Calculated properties

- Zr3Si on amorphous Al2O3: r²SCAN (remark: a learned potential made the glass; this method failed a lab check: effective work function on HfO₂) effective work function 3.60 eV
- HfSiO4 with a Ga3W metal gate: r²SCAN (remark: a learned potential made the glass; this method failed a lab check: effective work function on HfO₂) effective work function 4.27 eV
- Co3Hf on amorphous Al2O3: r²SCAN (remark: a learned potential made the glass; this method failed a lab check: effective work function on HfO₂) effective work function 3.97 eV
- ZrO2 with a MnSi metal gate: r²SCAN (remark: a learned potential made the glass; this method failed a lab check: effective work function on HfO₂) effective work function 4.07 eV
- SnSr on amorphous ZrO2: r²SCAN (remark: a learned potential made the glass; this method failed a lab check: effective work function on HfO₂) effective work function 3.56 eV
- SiO2 with a NiPt metal gate: r²SCAN (remark: a learned potential made the glass) effective work function 4.74 eV, work function of the parted electrode 4.97 eV, unrelaxed work of separation 0.541 J/m²
- Al2O3 with a Sn3Nb metal gate: r²SCAN (remark: a learned potential made the glass; this method failed a lab check: effective work function on HfO₂) effective work function 4.26 eV
- HfO2 with an Ir3Sr metal gate: r²SCAN (remark: a learned potential made the glass; this method failed a lab check: effective work function on HfO₂) effective work function 3.59 eV
- ZrO2 with a CoZr metal gate: r²SCAN (remark: a learned potential made the glass; this method failed a lab check: effective work function on HfO₂) effective work function 3.69 eV
- ZrO2 with a Zr metal gate: r²SCAN (remark: a learned potential made the glass; this method failed a lab check: effective work function on HfO₂) effective work function 3.66 eV
- HfSiO4 with a Sb3Pd metal gate: r²SCAN (remark: a learned potential made the glass; this method failed a lab check: effective work function on HfO₂) effective work function 4.61 eV
- SiO2 with a PtRh metal gate: r²SCAN (remark: a learned potential made the glass) effective work function 4.92 eV, work function of the parted electrode 5.12 eV, unrelaxed work of separation 0.406 J/m²
- HfO2 with a Ta3Y metal gate: r²SCAN (remark: a learned potential made the glass; this method failed a lab check: effective work function on HfO₂) effective work function 3.37 eV
- SiO2 with a Ni3Cd metal gate: r²SCAN (remark: a learned potential made the glass) effective work function 3.87 eV, work function of the parted electrode 3.99 eV, unrelaxed work of separation 0.343 J/m²
- HfO2 with an AlAu metal gate: r²SCAN (remark: a learned potential made the glass; this method failed a lab check: effective work function on HfO₂) effective work function 3.59 eV
- AuPt on amorphous HfO2: r²SCAN (remark: a learned potential made the glass; this method failed a lab check: effective work function on HfO₂) effective work function 5.07 eV
- BaNb on amorphous ZrO2: r²SCAN (remark: a learned potential made the glass; this method failed a lab check: effective work function on HfO₂) effective work function 3.54 eV
- ZrO2 with a La metal gate: r²SCAN (remark: a learned potential made the glass; this method failed a lab check: effective work function on HfO₂) effective work function 3.57 eV
- Al2O3 with a Ni3Zr metal gate: r²SCAN (remark: a learned potential made the glass; this method failed a lab check: effective work function on HfO₂) effective work function 4.10 eV
- HfPt on amorphous Al2O3: r²SCAN (remark: a learned potential made the glass; this method failed a lab check: effective work function on HfO₂) effective work function 3.95 eV
- HfSiO4 with a CoCu metal gate: r²SCAN (remark: a learned potential made the glass; this method failed a lab check: effective work function on HfO₂) effective work function 4.41 eV
- Tc3Al on amorphous SiO2: r²SCAN (remark: a learned potential made the glass) effective work function 4.23 eV, work function of the parted electrode 4.28 eV, unrelaxed work of separation 1.05 J/m²
- HfO2 with a Pt3Hf metal gate: r²SCAN (remark: a learned potential made the glass; this method failed a lab check: effective work function on HfO₂) effective work function 4.51 eV
- ZrO2 with a SrTi metal gate: r²SCAN (remark: a learned potential made the glass; this method failed a lab check: effective work function on HfO₂) effective work function 3.55 eV
- SiO2 with a Cu metal gate: r²SCAN (remark: a learned potential made the glass) effective work function 4.17 eV, work function of the parted electrode 4.37 eV, unrelaxed work of separation 0.591 J/m²
- ZrO2 with a Hf3Sr metal gate: r²SCAN (remark: a learned potential made the glass; this method failed a lab check: effective work function on HfO₂) effective work function 3.58 eV
- Al2O3 with a NiSi3 metal gate: r²SCAN (remark: a learned potential made the glass; this method failed a lab check: effective work function on HfO₂) effective work function 4.02 eV
- HfO2 with a CoSi3 metal gate: r²SCAN (remark: a learned potential made the glass; this method failed a lab check: effective work function on HfO₂) effective work function 3.84 eV
- ZrO2 with an Al3Mn metal gate: r²SCAN (remark: a learned potential made the glass; this method failed a lab check: effective work function on HfO₂) effective work function 3.68 eV
- SiO2 with an AlAu metal gate: r²SCAN (remark: a learned potential made the glass) effective work function 4.16 eV, work function of the parted electrode 4.45 eV, unrelaxed work of separation 0.748 J/m²
- Al2O3 with a GaSi metal gate: r²SCAN (remark: a learned potential made the glass; this method failed a lab check: effective work function on HfO₂) effective work function 3.90 eV
- HfO2 with a Bi3Ni metal gate: r²SCAN (remark: a learned potential made the glass; this method failed a lab check: effective work function on HfO₂) effective work function 4.44 eV